First-principles data

Crystal, Method, Remark, Result
the reaction Mo((CH3)3CN)2(N(CH3)2)2* → Mo((CH3)3CN)2(N(CH3)2)* + N(CH3)2* on Si-terminated tetragonal MoSi2(112), rev-vdW-DF2, "the saddle has no imaginary mode on a rigid slab; the barrier may be too low, as DFT didn't follow the whole path", Mo-N bond length in the transition state (breaking bond) 3.82 Å; net Bader charge of the adsorbate at the transition state -1.05 e; ZPVE correction to the forward barrier height -0.03 eV
*Mo(NH₂)F₄ → *MoF₄ + *NH₂ on β-Mo₂N(001) (Mo/N-terminated), rev-vdW-DF2, the program warned about an electronic state, Mo-N bond length in the transition state (breaking bond) 2.62 Å; magnitude of the imaginary frequency at the transition state in the rigid-slab approximation 217 cm^-1; net Bader charge of the adsorbate at the transition state -1.45 e; ZPVE correction to the forward barrier height -0.04 eV